## AlSe (R-3m)
r2SCANh results
calculated smallest direct gap: 3.040 eV